First-principles data

Calculations on the reaction Y* + F* + CH4(g) → Y(CH3)* + HF(g) at the added Y atom (originally bonded to 6 F) on YF3(010) slab with one more YF3 unit (1.66 nm² supercell) with rev-vdW-DF2//r2SCAN+rVV10 (remark: not checked against measurements) yield a reaction energy of the ligand's uptake of 2.75 eV.
With r2SCAN+rVV10, we obtain for one Ar atom in glassy SiO_x at x = 1.5 (Si44O66 structural model) (lowest-energy interstitial site of one cell, centre 3.36 Å from the nearest pristine host atom, shortest contact with the host Ar···O 3.38 Å, static configuration) (remark: the glass is a bond-switching model) a q_Bader(Ar) of 0.00 e, a maximum host-atom displacement of 0.02 angstrom and a glass strain energy of 0.00 eV.
Calculations on an In atom (bonded to 5 O; 3.98 Å from the defect) at interstitial H (charge -1; as H on metal; nearest metals In at 1.8 Å, In at 2.2 Å, Ga at 3.0 Å, Zn at 3.6 Å and In at 3.7 Å) in amorphous In-Ga-Zn-O (In:Ga:Zn = 3:2:1) with LAK on r2SCAN geometries (remark: such values missed their lab check, which had only other elements; a learned potential made the glass; usually not the lowest form at this charge; includes a lasting rearrangement of the glass) yield a C_Q(¹¹⁵In) of 161 MHz.
Calculations on an O atom (bonded to 2 In, 1 Ga and 1 Zn; to 2 In and 2 Ga without the defect; 1.54 Å from the defect) at an O vacancy (charge +2; the missing O was bonded to 2 In and 2 Zn; nearest metals In at 1.8 Å, Zn at 2.0 Å, Zn at 2.3 Å, In at 3.0 Å and Ga at 3.3 Å) in amorphous In-Ga-Zn-O (In:Ga:Zn = 2:3:1) with r2SCAN meta-GGA (remark: such values missed their lab check; a learned potential made the glass) yield a nuclear quadrupole coupling constant C_Q of ¹⁷O of 1.40 MHz and a quadrupolar asymmetry of 0.65.
With ωB97M-V/C-PCM//B3LYP-D4, we obtain for HF2⁻ attack on a SiF3-NHCH3 cluster representing SiCN with Si–N bond rupture in aqueous medium (3 additional explicit water molecules, 1 M etchant, associative mechanism) (remark: this method missed its lab check) a Gibbs free energy of the fourth transition state (Si-N bond cleavage) relative to the separated reactants at 25 °C of -52.0 kJ/mol and a ΔG of the product complex vs. separated reactants (25 °C) of -105.0 kJ/mol.
With optB86b-vdW on r2SCAN geometries, we obtain for vacancy-assisted Ni migration in TiRu (Pm-3m, cubic) (Ru-site substitutional–vacancy pair, vacancy also on the Ru site) (remark: not checked against measurements; an upper bound; activation energies built on it missed their lab check) an activation energy for migration in three dimensions of 3.86 eV and a highest transition-state energy among the impurity hops, referenced to the ground-state impurity–vacancy complex of 3.20 eV.
Calculations on C on O's site next to interstitial Cu in α-quartz SiO2 (P3221) (net spin 1 μB at charge +2 and 2 μB at charge +1) with DD-r2SCAN (remark: may be a broken-symmetry spin state; the spin is unsure; one vibration describes it poorly; such values missed their lab check) yield a Huang–Rhys S of the final charge state +2 after a vertical transition at the geometry of charge state +1 of 62, an effective phonon energy ħΩ in charge state +2, along the +2/+1 configuration coordinate of 18 meV, a Huang–Rhys S of the final charge state +1 after a vertical transition at the geometry of charge state +2 of 67, an effective phonon energy ħΩ in charge state +1, along the +2/+1 configuration coordinate of 16 meV, a luminescence band width at 0 K for capture of an electron by the defect with charge +2 of 0.54 eV and a spectral width of the emission at T = 0 K (h⁺ capture, initial q = +1) of 0.54 eV.
With r2SCAN meta-GGA, we obtain for Y-site Au in YAG (Al5Y3O12) (Ia-3d, cubic) a r_min(Au–O), charge state q = +1 of 2.09 angstrom, an off-center distance of the Au dopant, charge state +1 of 0.03 angstrom, a r_min(Au–O), charge state q = -1 of 2.24 angstrom, an off-center distance of the Au dopant, charge state -1 of 0.10 angstrom, a r_min(Au–O), charge state q = -2 of 2.48 angstrom and an off-center distance of the Au dopant, charge state -2 of 0.02 angstrom.